crystal & space group & case & theory & remark & result \\
\hline
Ni$_2$ZrSi$_2$ & P4/nmm & (100) surface plane, 5.7 Å thick film & DFT-r2SCAN & - & WF 4.55 eV \\
CrRu5 & Cm & (010) surface, 6.7 Å film & PET-OMat-S (machine-learned potential) & - & surface energy γ 3.02 J m⁻² \\
Cd$_3$Pb$_4$S$_7$ & Cm & - & DFT-r2SCAN & - & lattice constant a 7.027 Å; unit cell dimension b 4.057 Å; c lattice constant 23.44 Å \\
Pd$_2$PtTe$_6$ & - & (11$\bar{2}$0)-oriented slab, ~10 Å slab cut parallel to the {10-10} planes of the hexagonal parent structure & DFT-PBEsol & - & near-Fermi-level density of states (DOS, window half-width ≈ 0.2 eV) 0.385 states/eV per atom \\
AlZr$_3$C$_2$ MAX phase & P6$_3$/mmc & Ti$_{\mathrm{Zr}}$ center (3-fold site), 1 out of 24 & DFT-r2SCAN & - & near-Fermi-level density of states (DOS, window half-width ≈ 0.4 eV) 0.270 states/eV per atom \\
Zn$_2$RuTi$_3$ & - & (101)-oriented slab, roughly 9 Å in thickness, a {310} face of the cubic parent, outermost titanium substituted with hafnium & DFT-r2SCAN & doubtful & WF 3.74 eV \\
InCu$_2$Mg & P6$_3$/mmc & neutral V$_{\mathrm{Cu}}$ center, 32-site supercell, all Δμ = 0 relative to the elemental phases & DFT-PBEsol & - & formation enthalpy 0.62 eV \\
Ga$_4$Mn$_2$Y & I4/mmm & - & DFT-PBEsol & - & magnetization M 0.56 μB per atom \\
Ga8Te4Se3S & P1 & neutral Te vacancy (site 1 of 4), 32-atom cell, from the pure elements & HSE06+D3(BJ) & doubtful: it includes the strain energy of another functional's geometry & formation enthalpy 3.11 eV \\
Hg$_4$CdMg$_2$Te$_7$ & R3m & neutral V$_{\mathrm{Te}}$ center (site 3 of 7), 42-site supercell, all Δμ = 0 relative to the elemental phases & DFT-r2SCAN & - & formation enthalpy 1.25 eV \\
Bi$_2$S$_2$Se & - & neutral V$_{\mathrm{Bi}}$ center in a sheet, simulation box of 35 atoms & DFT-r2SCAN & - & height difference Δz between the highest and lowest atoms 6.803 Å; mean outward NN displacement Δr around the defect 0.131 Å; displacement d$_{max}$ of the most displaced host atom 0.252 Å \\
Ir$_5$MoV$_4$ & P4/mmm & (101) surface plane, 10.8 Å thick film & r²SCAN+SOC & doubtful: it includes the strain energy of another functional's geometry & surface energy γ 2.95 J m⁻² \\